First-principles data

ordered In0.2Ga0.8As (Cm, No. 8), (010) surface, thickness t = 4.1 Å
functional: DFT-PBEsol
ionization potential (IP): 5.20 eV

Co1 Fe2 Mn1 Pt2 (P4mm, No. 99), (110) surface, thickness t = 5.6 Å
functional: rMS-RPBEl
D(E) averaged from about 0.2 eV below to about 0.2 eV above EF: 0.922 states/eV per atom
spin polarization P close to the Fermi level: -39.30 %
maximum local spin moment: 3.830 Bohr magnetons

ordered InAs0.375Sb0.625 (Cm, No. 8), substitutional S impurity at the As site (site 2 of 3), 1 of 9 replaced
functional: r2SCAN+D3(BJ)-ATM
remark: doubtful
substitution energy: -0.24 eV

Rh1 Ru15 (Amm2, No. 38), neutral Rh antisite on the Ru site (site 11 of 11), calculated in a cell of 48 atoms
functional: DFT-r2SCAN
average nearest-neighbor outward relaxation at the defect site: 0.010 Å
largest host-atom relaxation distance: 0.016 Å

O3 Sb1 Tl1 (R-3, No. 148), substitutional F impurity at the O site, 1 of 18 replaced
functional: DFT-PBEsol
calculated widest DOS gap near the Fermi level EF: 1.312 eV
calculated HOMO-LUMO gap: 0.284 eV

beta-TaNO, substitutional Y impurity at the Ta site, 1 of 8 replaced
functional: DFT-r2SCAN
substitution energy: 2.10 eV

HgTe (P3221)
functional: DFT (LDA)
calculated widest DOS gap near the Fermi level EF: 0.360 eV
calculated HOMO-LUMO gap: 0.360 eV
measured: HgTe (zincblende, F-43m): band gap = 0.0 eV (298 K, zero-gap, direct)

monoclinic NiWO4, (010) surface, thickness t = 11.2 Å
functional: DFT-r2SCAN
remark: not the ground state
surface energy γ: 1.11 J/m^2

C1 Cr2 N4 Ti3 (R3m, No. 160)
functional: r2SCAN+rVV10
D(E) averaged from about 0.4 eV below to about 0.4 eV above EF: 0.307 states/eV per atom
spin polarization P close to the Fermi level: -2.81 %
maximum local spin moment: 2.441 Bohr magnetons

MgYPd (Pnma), (001) surface, 12.8 Å film
functional: DFT-PBEsol
vacuum work function: 3.15 eV

Hg3 S1 Se2 (Cmc21, No. 36), (100) surface, thickness t = 12.8 Å
functional: PET-OMat-S+D3(BJ) (machine-learned potential)
surface energy γ: 0.27 J/m^2

F5 H4 K1 (C2/c, No. 15), substitutional Tl impurity at the K site, 1 of 4 replaced
functional: DFT-r2SCAN
cell parameter a: 8.844 Å
lattice constant b: 12.93 Å
c-axis length: 6.249 Å
average bond length at the dopant site (8 nearest neighbors): 2.864 Å
change in average atomic volume: 1.717 %

Au2 Ba1 S2 Se2 Si1 (P21212, No. 18)
functional: DFT-r2SCAN
CBM effective mass: 0.30 mₑ

In2SnMoO8 (Cmmm), (010) surface, 10.4 Å film
functional: DFT-r2SCAN
ionization potential (IP): 7.22 eV

Pt3Cu7 (C2/m), (010) surface, 7.5 Å film
functional: DFT-r2SCAN
surface energy γ: 1.90 J/m^2

Ca2Au2PSb (P3m1), Te substituting for Sb, 1 in 9
functional: SOGGA11
remark: doubtful: it includes the strain energy of another functional's geometry
substitution energy: 0.46 eV

Ca3 N3 Nb1 (Cmcm, No. 63), neutral Ca vacancy (5-fold site), calculated in a cell of 28 atoms
functional: HLE17
remark: doubtful: the moment doesn't fit the electron count, so bands are partly filled on this k-mesh
total magnetization of the cell: 1.333 Bohr magnetons
maximum local spin moment: 0.431 Bohr magnetons

Nb2Mo3S7Se3 (Cm)
functional: GFN1-xTB (tight binding)
remark: doubtful: it relaxed to a cell whose proportions differ from the given one's by over 8%
D(E) averaged from about 0.4 eV below to about 0.4 eV above EF: 0.568 states/eV per atom

Cl2 K1 Tl1 (Fm-3m, No. 225)
functional: DFT-HSE06
calculated energy band gap: 4.81 eV

Co3 Ni1 (P63/mmc, No. 194), neutral Ni vacancy, calculated in a cell of 24 atoms
functional: vdW-DF2
D(E) averaged from about 0.4 eV below to about 0.4 eV above EF: 0.978 states/eV per atom
spin polarization P close to the Fermi level: -54.79 %
total magnetization of the cell: 31.66 Bohr magnetons
maximum local spin moment: 1.645 Bohr magnetons

Co1 Pd1 V2 (P4/mmm, No. 123), (110) surface, thickness t = 3.7 Å
functional: DFT-PBEsol
vacuum work function: 4.54 eV

Pb5 Se7 Sn2 (P-1, No. 2)
functional: DFT-PBEsol
cell parameter a: 6.060 Å
lattice constant b: 7.422 Å
c-axis length: 9.585 Å

Al2 Te3 (I41md, No. 109), neutral Te vacancy (3-fold site), calculated in a cell of 40 atoms
functional: DFT-HSE06
average nearest-neighbor outward relaxation at the defect site: -0.345 Å
largest host-atom relaxation distance: 0.621 Å

B3 AlSb, substitutional Cr impurity at the Al site, 1 of 16 replaced
functional: DFT-r2SCAN
cell parameter a: 6.179 Å
average bond length at the dopant site (4 nearest neighbors): 2.685 Å
change in average atomic volume: 0.120 %

O4 Pb3 (Pbam, No. 55)
functional: mTASK
CBM effective mass: 0.74 mₑ

Cu3AgCd2Ge2Te8 (C2)
functional: ωB97X
remark: doubtful: it includes the strain energy of another functional's geometry
formation energy referenced to the I-42m phases of Cu2CdGeTe4 and Ag2CdGeTe4: 3.362 meV/atom

Ru1 Ti3 (P4/mmm, No. 123)
functional: DFT-r2SCAN
cell parameter a: 3.064 Å
c-axis length: 6.724 Å
ρ: 6.437 g/cm3
average nearest-neighbor distance: 2.694 Å
shortest interatomic distance: 2.642 Å

MnFeCo3PtNi2 (P2/m)
functional: AM05
remark: doubtful: it includes the strain energy of another functional's geometry
ΔEf: -0.01 eV per atom

Ga5 Ti4 V1 (P4/mmm, No. 123), (110) surface, thickness t = 7.7 Å
functional: DFT-HSE06
remark: doubtful: it includes the strain energy of another functional's geometry
surface energy γ: 1.71 J/m^2

Ca1 Sn2 Te3 (P-3m1, No. 164), (10-10) surface, thickness t = 3.9 Å
functional: r2SCAN+rVV10
ionization potential (IP): 4.87 eV

MgTi2Pt2 (P4/mbm), (101) surface, 9.6 Å film
functional: r2SCAN+SOC
vacuum work function: 3.70 eV

MgZr2Ti (P4/mmm), (110) surface, 8.5 Å film
functional: HISS
vacuum work function: 3.76 eV